Simulation summary

RPBE-D3//r2SCAN+rVV10 run on dimethylaluminium chloride adsorbed on Ge(100)-(2×1) terminated by one Cl on each dimer atom, coverage 0.78 per nm², intact (remark: not checked against measurements; at best metastable, as a reacted form is lower in r2SCAN+rVV10) finished: E_ad with ½ E([AlMe2Cl]2) as the gas-phase reference = 0.34 eV
RPBE-D3(0) on r2SCAN+rVV10 geometries run on one molecule of HF on a freestanding graphene monolayer missing two fused six-membered rings (10 atoms), with one hydrogen atom on each of the 8 pore-edge atoms (remark: r2SCAN+rVV10 missed its lab check on the few such cases measured) finished: adsorption energy E_ads in the physisorbed state (negative when bound) = -0.337 eV
HSE06-D3//r2SCAN+rVV10 run on AlCl₃ on hydroxylated bixbyite In₂O₃(111) with 3.4 bridging OH per nm², coverage 0.56 per nm², intact (remark: not checked against measurements; at best metastable, as a reacted form is lower in r2SCAN+rVV10) finished: binding energy relative to ½ Al₂Cl₆ (negative = more stable than ½ Al₂Cl₆) = -2.71 eV
r2SCAN+rVV10 on rescaled rev-vdW-DF2 geometries run on H(ads) on the Si-terminated (011) face of IrSi, axes b < a < c, 1.3 H atoms/nm², most stable site (remark: the same calculation in rev-vdW-DF2 missed its lab check on pure metals) finished: ΔE_ads for ½ H₂(g) + * → H* (negative if exothermic) = -0.53 eV
rev-vdW-DF2//r2SCAN+rVV10 run on AlCl3 adsorbed on a free monolayer of MoSe2, coverage 0.66 per nm², intact (remark: not checked against measurements) finished: binding energy relative to ½ Al₂Cl₆ (negative = more stable than ½ Al₂Cl₆) = -0.08 eV
rev-vdW-DF2 run on dimethylaluminum chloride on clean Ta(110), coverage 0.81 per nm², intact (remark: the same calculation in r2SCAN+rVV10 missed its lab check; at best metastable, as a reacted form is lower in r2SCAN+rVV10) finished: E_ad with ½ E([AlMe2Cl]2) as the gas-phase reference = -1.36 eV
BEEF-vdW on rescaled rev-vdW-DF2 geometries run on adatom of fluorine on the RhAl(110) surface terminated by a mixed aluminum–rhodium layer, 1.3 F atoms/nm², most stable site (remark: the same calculation in rev-vdW-DF2 missed its lab check on pure metals; has an imaginary mode, so a lower structure may lie near) finished: adsorption energy (F taken from gaseous HF minus ½ H2, negative if exothermic) = -0.99 eV
HSE06-D3//r2SCAN+rVV10 run on AlMe2Cl adsorbed on hydroxylated monoclinic HfO2(-111), with 2.3 terminal OH, 2.3 bridging OH and 2.3 H2O per nm², coverage 0.76 per nm², intact (remark: not checked against measurements; a bond of the surface opens) finished: E_ad with ½ E([AlMe2Cl]2) as the gas-phase reference = -1.62 eV
RPBE-D3(0) on r2SCAN+rVV10 geometries run on one molecule of N₂ on a suspended monolayer h-BN membrane lacking one nitrogen atom and the three atoms bonded to it (all 6 pore-rim atoms replaced by oxygen) (remark: r2SCAN+rVV10 missed its lab check on the few such cases measured) finished: adsorption energy E_ads in the physisorbed state (negative when bound) = -0.132 eV
rev-vdW-DF2//r2SCAN+rVV10 run on AlMe2Cl adsorbed on chlorinated α-Al2O3(0001), with 5.1 terminal Cl and 5.1 bridging OH per nm², coverage 0.73 per nm², intact (remark: not checked against measurements) finished: E_ad with ½ E([AlMe2Cl]2) as the gas-phase reference = -0.06 eV
HSE06-D3//r2SCAN+rVV10 run on AlMe3 adsorbed on amorphous SiO2 with 4.1 Si-CH3 per nm², coverage 0.69 per nm², intact (remark: not checked against measurements; one small patch, and a learned potential made the glass; at best metastable, as a reacted form is lower in r2SCAN+rVV10) finished: adsorption energy referenced to half a gas-phase Al2Me6 dimer = -0.33 eV
rev-vdW-DF2//r2SCAN+rVV10 run on AlMe3 adsorbed on fluorinated anatase TiO2(101), with 5.2 terminal F and 5.2 bridging F per nm², coverage 0.86 per nm², intact (remark: not checked against measurements; the gap nearly closes, so it's sensitive to the cell and method; at best metastable, as a reacted form is lower in r2SCAN+rVV10) finished: adsorption energy referenced to half a gas-phase Al2Me6 dimer = -0.27 eV
ωB97M-V//r2SCAN+rVV10 run on AlMe2Cl adsorbed on hydroxylated bixbyite Y2O3(111), with 3.1 bridging OH per nm², coverage 0.52 per nm², intact (remark: not checked against measurements) finished: E_ad with ½ E([AlMe2Cl]2) as the gas-phase reference = -2.73 eV
r2SCAN+rVV10 run on clean Si(001)-2×1, reaction GaCl(g) → GaCl* (adsorption of a growth species), 2.36 nm² cell (remark: not checked against measurements) finished: adsorption energy E(surface + adsorbate) − E(surface) − E(free adsorbate) = -1.74 eV
rev-vdW-DF2//r2SCAN+rVV10 run on AlCl3 adsorbed on bare zinc-blende ZnS(110), coverage 0.82 per nm², intact (remark: the same calculation in r2SCAN+rVV10 missed its lab check) finished: binding energy relative to ½ Al₂Cl₆ (negative = more stable than ½ Al₂Cl₆) = -1.15 eV
RPBE-D3(0) on r2SCAN+rVV10 geometries run on one Kr atom on unsupported pristine single-layer graphene (remark: r2SCAN+rVV10 missed its lab check on the few such cases measured) finished: adsorption energy E_ads in the physisorbed state (negative when bound) = -0.112 eV
r2SCAN+rVV10 on rescaled rev-vdW-DF2 geometries run on atomic P on the Si-terminated tetragonal MoSi2(112) surface, 1.2 P atoms/nm², most stable site (remark: the same calculation in rev-vdW-DF2 missed its lab check on pure metals) finished: adsorption energy of P relative to gas-phase PH₃ − 3/2 H₂ (negative = exothermic) = -0.98 eV
rev-vdW-DF2 run on AlCl3 adsorbed on bare β-Mo2N(001), coverage 0.69 per nm², intact (remark: the same calculation in r2SCAN+rVV10 missed its lab check; the surface is metastable, as it has a lower form) finished: binding energy relative to ½ Al₂Cl₆ (negative = more stable than ½ Al₂Cl₆) = -2.34 eV
rev-vdW-DF2//r2SCAN+rVV10 run on clean (2×4)-reconstructed (001) surface of InP with mixed dimers, reaction As2(g) → As2* (adsorption of a growth species), 2.77 nm² cell (remark: not checked against measurements; a bond of the slab itself opens) finished: adsorption energy E(surface + adsorbate) − E(surface) − E(free adsorbate) = -2.54 eV
r2SCAN+rVV10 on rescaled rev-vdW-DF2 geometries run on atomic O on the Al/Ir-terminated IrAl(110) surface, 2.0 O atoms/nm², most stable site (remark: the same calculation in rev-vdW-DF2 missed its lab check on pure metals) finished: adsorption energy of O relative to H₂O(g) − H₂(g) (negative = exothermic) = -0.41 eV
RPBE-D3//r2SCAN+rVV10 run on AlCl₃ on the clean wurtzite ZnO(101̄0) surface, coverage 0.75 per nm², intact (remark: not checked against measurements) finished: binding energy relative to ½ Al₂Cl₆ (negative = more stable than ½ Al₂Cl₆) = -2.83 eV
rev-vdW-DF2 run on atomic C on the Si-terminated NiSi2(111) surface, 2.0 C atoms/nm², most stable site (remark: this method missed its lab check on pure metals) finished: chemisorption energy of C for μ_C = E(CH₄) − 2 E(H₂) (gas-phase references, negative if exothermic) = 3.32 eV
r2SCAN+rVV10 run on AlMe3 adsorbed on bare Au(111), coverage 0.86 per nm², intact (remark: this method missed its lab check; the real surface's reconstruction is left out) finished: adsorption energy referenced to half a gas-phase Al2Me6 dimer = -0.46 eV
rev-vdW-DF2//r2SCAN+rVV10 run on trimethylaluminium on clean NiO(100), coverage 0.73 per nm², intact (remark: not checked against measurements; no Hubbard U) finished: adsorption energy referenced to half a gas-phase Al2Me6 dimer = -1.56 eV